PBEsol on r2SCAN geometries gives an Fe atom dissolved interstitially in amorphous HfO₂ (cell average, taking the minimum-energy configuration from each cell) (remark: not checked against measurements; a learned potential made the glass; this method may prefer other sites) a charge-state transition level (3+/2+) referenced to the VBM of 1.34 eV and a charge-state transition level (2+/+) referenced to the VBM of 2.39 eV.
optB86b-vdW predicts that a ZrSSe/PtSe₂ van der Waals bilayer sliding from AbC AbC to AbC BcA stacking, upper ZrSSe layer with S facing PtSe₂, Se facing vacuum and Zr in between (stacking notation starts at the bottom, capitals mark anions, common in-plane lattice imposed on the layers) (remark: not checked against measurements; sensitive to the choice of valence shells) has an interlayer binding energy in AbC AbC stacking of 22.92 meV/Å², an energy barrier for sliding out of AbC AbC stacking of 32.17 meV per unit cell, an energy barrier per unit area for interlayer sliding away from AbC AbC stacking of 2.701 meV/Å², an interlayer slip barrier from AbC BcA stacking of 7.37 meV per unit cell and a maximum lateral shear stress between the layers, starting from AbC AbC stacking of 549 MPa.
HSE06 on r2SCAN geometries gives brittle cleavage along a (101̄0) sheet of Fe solutes occupying Al lattice sites in AlN (aluminum nitride) [P6₃mc, #186] (B4 structure, planar density of iron atoms 1.62/nm², equivalent to 1 in 4 primitive cells of the plane, zero net cell charge, atomic layers 1.79 Å apart at the cleavage plane, each half ending in Al and N) (remark: not checked against measurements; may depend on the slab's thickness) a change in relaxed ideal work of fracture per Fe atom (energy at the new surface minus that in the bulk, negative if embrittling) of -0.56 eV, a relative change in relaxed cleavage energy compared with the pristine crystal of -3.1 % and a relaxed W_sep (total for the two surfaces) of 4.53 J/m².
RPBE on rescaled r2SCAN geometries gives diffusion of interstitial P in Pd (palladium) [Fm3̄m, #225] (remark: not checked against measurements; run without spin, though r2SCAN would give the crystal moments) an activation barrier for 3D migration neglecting zero-point vibrational energy of 1.27 eV and an activation energy for three-dimensional migration including r2SCAN zero-point energy of 1.24 eV.
r2SCAN+rVV10 predicts that the reaction B-C + HBr → B-Br + H-C of one molecule with one B-C bond in H-containing amorphous SiBCN (8 at.% H, simulated as Si₂₈B₂₄N₅₄C₈H₁₀) (at one 1.63 Å bond picked for a low transition state, with the attacked B bonded to 2 N and 1 C, and the leaving C to 3 B and 1 Si at angles of 99°, 117° and 120° to the bond, in the product) (remark: the glass is a bond-switching model; the molecule splits at another bond first) has a net charge on the attacked B by Bader partitioning of 2.13 e, a net Bader charge on the departing C of -2.04 e, a QTAIM charge of the molecule's Br atom of -0.62 e and a QTAIM charge of the transferred H atom of -0.02 e.
r²SCAN gives Ca segregant at the N-terminated Cu(111)/TiN(111) coincidence interface (preferred site, area per solute 0.66 nm², surface cell ratio 4:3, relative rotation 30°, residual TiN strain -2.4% / -2.4%) (remark: an idealized interface, with no sites tried inside the TiN; the two sides sheared, so it depends on the coverage) a r_min(Ca–N) measured from the solute of 2.24 angstrom, a r_min(Ca–Cu) measured from the solute of 2.57 angstrom, a r_min(Ca–Ti) measured from the solute of 3.03 angstrom, a q_Bader of the Ca solute of 1.27 e and an atomic volume of the Ca solute (Voronoi) of 12.2 Å^3.
r2SCAN+rVV10 gives O_i near the a-Al₂O₃/1L-MoS₂ interface (0.2 Å into the monolayer MoS2 from interface 1, bonded to 1 S at charge 0, bonded to 1 Al + 1 S at charge -2) (remark: one site in one model; one charge is only metastable; includes a wider rearrangement of the stack; not converged with the cell's size; the same calculation in HSE06 missed its lab check) a (0/-1) charge transition level above the VBM of monolayer MoS₂ of 1.86 eV and a (-1/-2) charge transition level above the VBM of monolayer MoS₂ of 1.84 eV.
PBEsol ΔSCF on HSE06 geometries gives an Al atom (bonded to 3 N at 1.85 to 1.86 Å; 2.0 Å from the defect's centre; 6.1 Å into the Al0.25Ga0.75N from the interface at the N face (000-1) of GaN) at an N vacancy (charge +1; 6.1 Å into the Al0.25Ga0.75N from the interface at the Ga face (0001) of GaN) in a stack of pseudomorphic Al₀.₂₅Ga₀.₇₅N/GaN(0001) (remark: atoms' shifts narrowly missed their lab check; one small model of the interface; the alloy is an ordered stand-in; the frozen core made Al's shifts 12% off in test molecules) an Al 2p CLS vs. the mean BE in the defect-free Al₀.₂₅Ga₀.₇₅N interior of 0.72 eV, an Al 2p core-level shift in the initial-state approximation, relative to the average for atoms inside the Al₀.₂₅Ga₀.₇₅N in the absence of the defect of 1.06 eV and a final-state contribution to the Al 2p binding-energy shift relative to the mean line inside defect-free Al₀.₂₅Ga₀.₇₅N of -0.34 eV.